Computed values

According to r²SCAN, AmLiO$_2$ [No. 62] has an average volume of lithium atoms by Bader partitioning of 3.2 Å3, an average volume of americium atoms by Bader partitioning of 18.4 Å3 and an average volume of oxygen atoms by Bader partitioning of 16.3 Å3. At the r²SCAN level, LiYPtGe2 [I-4m2] shows an imaginary part of the interband dielectric function at 0.5 eV of 17, an imaginary part of the interband dielectric function at 0.75 eV of 34, an imaginary part of the interband dielectric function at 1 eV of 39, an imaginary part of the interband dielectric function at 1.25 eV of 22, an imaginary part of the interband dielectric function at 1.5 eV of 14 and an imaginary part of the interband dielectric function at 2 eV of 14. According to r²SCAN, La2Bi2Ti3O12 [Fmm2] has an electron effective mass along [001] of 0.44 m0 and an electron effective mass m$_e$* along the a direction of 0.45 m0. According to r²SCAN, TiScK$_2$As$_2$O [No. 71] has a V/N of 22.1 Å3/atom. At the r²SCAN + SOC level, Li$_6$TeS$_2$ [No. 139] shows a valence-band spin splitting of 0.00 meV, a spin-splitting parameter α of the valence band of 0.00 eV Å, a CB spin splitting of 0.00 meV and a coefficient α of the linear-in-k spin splitting in the conduction band of 0.00 eV Å. According to HSE, Li$_3$MnVP$_2$O$_8$F$_2$ [No. 2] has a largest sphere-integrated Mn moment magnitude of 4.22 μ_B and a largest sphere-integrated V moment magnitude of 1.55 μ_B. At the r²SCAN level, ordered Mn$_3$Ge$_{0.5}$Si$_{0.5}$ [No. 123] shows a bulk modulus K of 139 GPa. At the r²SCAN level, CuSrGe [No. 109] shows a nearest-neighbour bond length d(Cu–Ge) of 2.45 angstrom and a nearest-neighbour bond length d(Sr–Cu) of 3.24 angstrom. At the r²SCAN + SOC level, LiRa4Bi3O12 [Im-3m] shows a valence-band spin splitting of 0.00 meV, a spin-splitting parameter α of the valence band of 0.00 eV Å, a CB spin splitting of 0.00 meV and a coefficient α of the linear-in-k spin splitting in the conduction band of 0.00 eV Å. At the r²SCAN+rVV10 level, SnAg$_2$BaTeSe$_3$ [No. 1] shows an E$_{hull}$ of 27 meV per atom, a crystal binding energy relative to isolated atoms of 3.63 eV per atom, a D$_{calc}$ of 5.96 g/cm3 and a formation energy per atom including spin-orbit coupling of -0.793 eV per atom. At the HSE level, K2SrCdF6 [P21/c] shows a calculated direct band gap of 7.29 eV and a bandgap calculated with spin–orbit coupling (SOC) of 7.00 eV. At the r²SCAN level, WZn$_2$AgO$_6$ [No. 12] shows a per-atom electron population of the occupied Ag(4d) states of 9.4, an occupied Ag 4d band center relative to the valence band maximum of -3.38 eV, a per-atom electron population of the occupied Zn(3d) states of 9.9, an occupied Zn 3d band center relative to the valence band maximum of -5.14 eV, a per-atom electron population of the occupied W(5d) states of 3.1 and an occupied W 5d band center relative to the valence band maximum of -5.11 eV. According to r²SCAN+rVV10, PtCa$_6$P$_2$ [No. 189] has a λ$_{dip}$ (reflectance) of 460 nm and a reflectance at the dip of 27 %. According to r²SCAN, Dy4PdGa12 [Im-3m] has a ΔH$_f$ of -0.66 eV per atom. According to r²SCAN, ordered Ba$_{1.5}$Sr$_{0.5}$Si [No. 26] has a per-atom electron population of the occupied Ba(5p) states of 6.0, an occupied Ba 5p band center relative to the valence band maximum of -13.81 eV, a per-atom electron population of the occupied Si(3p) states of 4.3 and an occupied Si 3p band center relative to the valence band maximum of -0.84 eV. At the r²SCAN level, Y5SeS5 [C2/m] shows an elastic constant C$_{46}$ of -1.5 GPa. At the r²SCAN level, HfRuIrIn [F-43m] shows an elastic constant C$_{11}$ of 341 GPa, an elastic constant C$_{12}$ of 152 GPa and an elastic constant C$_{44}$ of 125 GPa. At the r²SCAN level, PdMnNb$_2$ [No. 123] shows a per-atom electron population of the occupied Nb(4d) states of 4.3, a barycentre of the filled part of the Nb 4d band referenced to the Fermi energy of -2.16 eV, a per-atom electron population of the occupied Mn(3d) states of 5.5, a barycentre of the filled part of the Mn 3d band referenced to the Fermi energy of -2.78 eV, a per-atom electron population of the occupied Pd(4d) states of 9.2 and a barycentre of the filled part of the Pd 4d band referenced to the Fermi energy of -3.62 eV. At the r²SCAN+U level, Cr$_2$S$_3$O$_{12}$ [No. 148] shows an AFM–PM transition temperature T$_N$ of 14 K, a magnetic transition temperature from mean-field theory (MFT) of 26 K and a Curie-Weiss temperature θ$_{CW}$ of 7.3 K. As measured, it has a Curie-Weiss temperature of 11 K (fit above 11 K). At the r²SCAN level, CuTi$_2$Zr [No. 123] shows a L* value of 81, a CIE 1976 a* coordinate of -1, a b* (CIELAB color) of 2 and a C*$_{ab}$ of 2. According to r²SCAN+rVV10, Nb$_2$MnS$_6$ [No. 12] has a magnetization M of 0.00 μ_B/atom. At the r²SCAN level, AuNi$_2$Ta [No. 119] shows a nearest-neighbour bond length d(Ni–Au) of 2.61 angstrom and a nearest-neighbour bond length d(Ta–Ni) of 2.61 angstrom. According to r²SCAN+U, Ra2YCr3O8 [P4/mmm] has a Fermi-level density of states of 0.12 per eV per atom. According to r²SCAN, RuNi$_8$ [No. 139] has a per-atom electron population of the occupied Ni(3d) states of 8.8, a barycentre of the filled part of the Ni 3d band referenced to the Fermi energy of -2.38 eV, a per-atom electron population of the occupied Ru(4d) states of 7.4 and a barycentre of the filled part of the Ru 4d band referenced to the Fermi energy of -3.28 eV.